DFT results

heavily doped CdTe (F-43m) with 1.56% substitution of Te by Br ([Br] = 2.3×10²⁰ cm⁻³), periodic array of neutral dopants, at the undoped r2SCAN+rVV10 lattice, no spin-orbit coupling | LAK on r2SCAN geometries (remark: the same calculation in HSE06 missed its lab check) | calculated band gap change of the undoped host at the same electron concentration in a jellium background -0.002 eV | blue shift of the absorption edge of the undoped host at the same electron concentration in jellium 0.818 eV | electron effective mass from the plasma frequency (undoped host in jellium, same n) 0.276 m0 | bare plasma frequency ωp of the dopant-free host with equally many electrons in jellium 1.06 eV
Zn2SnO4 (P4122) with a 3.12% Ce fraction on the Zn sublattice (7.7×10²⁰ cm⁻³), periodic array of neutral dopants, site beside 4 O, at the undoped r2SCAN lattice, no spin-orbit coupling | TASK on r2SCAN geometries (remark: the same calculation in HSE06 missed its lab check; the relaxation didn't fully converge) | calculated band gap change of the undoped host at the same electron concentration in a jellium background -0.028 eV | blue shift of the absorption edge of the undoped host at the same electron concentration in jellium 0.858 eV | electron effective mass from the plasma frequency (undoped host in jellium, same n) 0.414 m0 | bare plasma frequency ωp of the dopant-free host with equally many electrons in jellium 1.60 eV
BP (F-43m) with Sn on 6.25% of the B sites (2.7×10²¹ cm⁻³), periodic array of neutral dopants, at the undoped r2SCAN lattice, no spin-orbit coupling | TASK on r2SCAN geometries (remark: the same calculation in HSE06 missed its lab check) | calculated band gap change of the undoped host at the same electron concentration in a jellium background -0.038 eV | electron effective mass from the plasma frequency (undoped host in jellium, same n) 0.416 m0 | bare plasma frequency ωp of the dopant-free host with equally many electrons in jellium 2.98 eV
MgZnO2 (Pmc21) with Ce on 12.5% of the Zn sites (2.6×10²¹ cm⁻³), ordered alloy, periodic array of neutral dopants, at the undoped r2SCAN lattice, no spin-orbit coupling | HSE06 on r2SCAN geometries (remark: this method missed its lab check) | calculated band gap change of the undoped host at the same electron concentration in a jellium background -0.304 eV | blue shift of the absorption edge of the undoped host at the same electron concentration in jellium 1.417 eV | electron effective mass from the plasma frequency (undoped host in jellium, same n) 0.547 m0 | bare plasma frequency ωp of the dopant-free host with equally many electrons in jellium 2.58 eV
Cd-substituted InAlP2 (P-4m2, 3.12% of Al atoms replaced, dopant density 3.4×10²⁰ cm⁻³), ordered alloy, periodic array of neutral dopants, at the undoped r2SCAN lattice, no spin-orbit coupling | TASK on r2SCAN geometries (remark: the same calculation in HSE06 missed its lab check; the band edge that is followed isn't the host's outermost in this method) | calculated energy gap change of the dopant-free host with an equal number of holes in a homogeneous neutralizing background 0.016 eV
rutile GeO2:F (P42/mnm) with F_O on 3.12% of O sites, 2.2×10²¹ cm⁻³, periodic array of neutral dopants, at the undoped r2SCAN lattice, no spin-orbit coupling | HSE06 on r2SCAN geometries (remark: this method missed its lab check) | calculated band gap change of the undoped host at the same electron concentration in a jellium background -0.178 eV | blue shift of the absorption edge of the undoped host at the same electron concentration in jellium 1.782 eV | electron effective mass from the plasma frequency (undoped host in jellium, same n) 0.510 m0 | bare plasma frequency ωp of the dopant-free host with equally many electrons in jellium 2.46 eV
Cl-doped MgZnO2 (Pmc2₁), 6.25% Cl_O, 2.6×10²¹ cm⁻³, ordered alloy, periodic array of neutral dopants, site beside 2 Mg and 2 Zn, at the undoped r2SCAN lattice, site symmetry m, no spin-orbit coupling | TASK on r2SCAN geometries (remark: the same calculation in HSE06 missed its lab check; another form is close in energy, and other methods may prefer it) | calculated band gap change of the undoped host at the same electron concentration in a jellium background -0.184 eV | blue shift of the absorption edge of the undoped host at the same electron concentration in jellium 1.350 eV | electron effective mass from the plasma frequency (undoped host in jellium, same n) 0.593 m0 | bare plasma frequency ωp of the dopant-free host with equally many electrons in jellium 2.48 eV
SiGe (F-43m) with Cd on 6.25% of the Si sites (1.5×10²¹ cm⁻³), ordered alloy, periodic array of neutral dopants, at the undoped r2SCAN lattice, no spin-orbit coupling | DFT-r2SCAN (remark: the same calculation in HSE06 missed its lab check) | calculated energy gap change of the dopant-free host with an equal number of holes in a homogeneous neutralizing background 0.064 eV | optical mass m_opt with the acceptors replaced by host atoms and jellium at the same hole count 0.394 m0 | unscreened plasma energy Ep of the host crystal with the same hole density compensated by jellium instead of dopant ions 3.20 eV
α-Ga2O3 (R-3c) containing 1.3×10²¹ cm⁻³ substitutional Ge on Ga sites (3.12% site fraction), periodic array of neutral dopants, at the undoped r2SCAN lattice, no spin-orbit coupling | DFT-r2SCAN (remark: the same calculation in HSE06 missed its lab check) | calculated band gap change of the undoped host at the same electron concentration in a jellium background -0.018 eV | electron effective mass from the plasma frequency (undoped host in jellium, same n) 0.437 m0 | bare plasma frequency ωp of the dopant-free host with equally many electrons in jellium 2.02 eV
Bi-substituted Si3Ge (P-4m2, 0.521% of Si atoms replaced, dopant density 1.9×10²⁰ cm⁻³), ordered alloy, periodic array of neutral dopants, site beside 2 Si and 2 Ge, at the undoped r2SCAN lattice, site symmetry mm2, no spin-orbit coupling | LAK on r2SCAN geometries (remark: the same calculation in HSE06 missed its lab check; another form is close in energy, and other methods may prefer it) | calculated band gap change of the undoped host at the same electron concentration in a jellium background 0.002 eV
Zn2SnO4 (P4122) with a 3.12% Si fraction on the Zn sublattice (7.7×10²⁰ cm⁻³), periodic array of neutral dopants, site beside 4 O, at the undoped r2SCAN lattice, site symmetry 2, no spin-orbit coupling | LAK on r2SCAN geometries (remark: the same calculation in HSE06 missed its lab check; another form is close in energy, and other methods may prefer it) | calculated band gap change of the undoped host at the same electron concentration in a jellium background -0.008 eV | blue shift of the absorption edge of the undoped host at the same electron concentration in jellium 1.353 eV | electron effective mass from the plasma frequency (undoped host in jellium, same n) 0.465 m0 | bare plasma frequency ωp of the dopant-free host with equally many electrons in jellium 2.14 eV
rutile GeO2:Cl (P42/mnm) with Cl_O on 2.08% of O sites, 1.5×10²¹ cm⁻³, periodic array of neutral dopants, at the undoped r2SCAN lattice, no spin-orbit coupling | TASK on r2SCAN geometries (remark: the same calculation in HSE06 missed its lab check) | calculated band gap change of the undoped host at the same electron concentration in a jellium background -0.013 eV | blue shift of the absorption edge of the undoped host at the same electron concentration in jellium 1.449 eV | electron effective mass from the plasma frequency (undoped host in jellium, same n) 0.499 m0 | bare plasma frequency ωp of the dopant-free host with equally many electrons in jellium 2.03 eV